Formula & Symmetry & Functional & Result \\
\hline
SrCeBr$_6$ & #15 & r2SCAN with spin–orbit coupling & spin-orbit-induced spin splitting in the valence band 0.00 meV; linear-in-k valence-band spin-splitting parameter 0.00 eV Å; spin-splitting energy ΔE (CB) 0.00 meV; conduction band spin splitting parameter α$_c$ 0.00 eV Å \\
C$_{22}$H$_{24}$Cl$_2$N$_2$O$_4$ & #2 & r2SCAN with spin–orbit coupling & spin-orbit-induced spin splitting in the valence band 0.00 meV; linear-in-k valence-band spin-splitting parameter 0.00 eV Å; spin-splitting energy ΔE (CB) 0.00 meV; conduction band spin splitting parameter α$_c$ 0.00 eV Å \\
Rb$_2$NaLaBr$_6$ & #14 & r2SCAN with spin–orbit coupling & spin-orbit-induced spin splitting in the valence band 0.00 meV; linear-in-k valence-band spin-splitting parameter 0.00 eV Å; spin-splitting energy ΔE (CB) 0.00 meV; conduction band spin splitting parameter α$_c$ 0.00 eV Å \\
InI2Br & P1 & r2SCAN with spin–orbit coupling & spin-orbit-induced spin splitting in the valence band 0.00 meV; spin-splitting energy ΔE (CB) 24 meV \\
K$_4$ThSe$_4$ & #12 & r2SCAN with spin–orbit coupling & spin-orbit-induced spin splitting in the valence band 0.00 meV; linear-in-k valence-band spin-splitting parameter 0.00 eV Å; spin-splitting energy ΔE (CB) 0.00 meV; conduction band spin splitting parameter α$_c$ 0.00 eV Å \\
Rb$_3$Mg$_2$HgCl$_9$ & #164 & r2SCAN with spin–orbit coupling & spin-orbit-induced spin splitting in the valence band 0.00 meV; linear-in-k valence-band spin-splitting parameter 0.00 eV Å; spin-splitting energy ΔE (CB) 0.00 meV; conduction band spin splitting parameter α$_c$ 0.00 eV Å \\
C$_6$H$_{16}$CdN$_2$O$_{11}$ & #15 & r2SCAN with spin–orbit coupling & spin-orbit-induced spin splitting in the valence band 0.00 meV; linear-in-k valence-band spin-splitting parameter 0.00 eV Å; spin-splitting energy ΔE (CB) 0.00 meV; conduction band spin splitting parameter α$_c$ 0.00 eV Å \\
NaAgSnCl$_4$ & #74 & r2SCAN with spin–orbit coupling & spin-orbit-induced spin splitting in the valence band 0.00 meV; linear-in-k valence-band spin-splitting parameter 0.00 eV Å; spin-splitting energy ΔE (CB) 0.00 meV; conduction band spin splitting parameter α$_c$ 0.00 eV Å \\
MgV$_2$Te$_2$O$_{10}$ & #2 & r2SCAN with spin–orbit coupling & spin-orbit-induced spin splitting in the valence band 0.00 meV; linear-in-k valence-band spin-splitting parameter 0.00 eV Å; spin-splitting energy ΔE (CB) 0.00 meV; conduction band spin splitting parameter α$_c$ 0.00 eV Å \\
MgNb$_2$O$_6$ & #14 & r2SCAN with spin–orbit coupling & spin-orbit-induced spin splitting in the valence band 0.00 meV; linear-in-k valence-band spin-splitting parameter 0.00 eV Å; spin-splitting energy ΔE (CB) 0.00 meV; conduction band spin splitting parameter α$_c$ 0.00 eV Å \\
MgGa$_2$Te$_2$Se$_2$ & #1 & r2SCAN with spin–orbit coupling & spin-orbit-induced spin splitting in the valence band 10 meV; linear-in-k valence-band spin-splitting parameter 0.24 eV Å; spin-splitting energy ΔE (CB) 6 meV; conduction band spin splitting parameter α$_c$ 0.28 eV Å \\
Y$_4$Te$_2$SeS$_4$ & #12 & r2SCAN with spin–orbit coupling & spin-orbit-induced spin splitting in the valence band 0.00 meV; linear-in-k valence-band spin-splitting parameter 0.00 eV Å; spin-splitting energy ΔE (CB) 0.00 meV; conduction band spin splitting parameter α$_c$ 0.00 eV Å \\
ordered GaSn$_{0.5}$Ge$_{0.5}$S$_3$ & #43 & r2SCAN with spin–orbit coupling & spin-orbit-induced spin splitting in the valence band 0.00 meV; spin-splitting energy ΔE (CB) 1 meV \\
CsTl2LaF6 & R3 & r2SCAN with spin–orbit coupling & spin-orbit-induced spin splitting in the valence band 0.00 meV; spin-splitting energy ΔE (CB) 7 meV; conduction band spin splitting parameter α$_c$ 0.20 eV Å \\
BaGe$_2$As$_2$ & #105 & r2SCAN with spin–orbit coupling & spin-orbit-induced spin splitting in the valence band 0.00 meV; spin-splitting energy ΔE (CB) 13 meV \\
Au$_2$SiS$_3$ & #36 & r2SCAN with spin–orbit coupling & spin-orbit-induced spin splitting in the valence band 0.00 meV; linear-in-k valence-band spin-splitting parameter 0.07 eV Å; spin-splitting energy ΔE (CB) 4 meV \\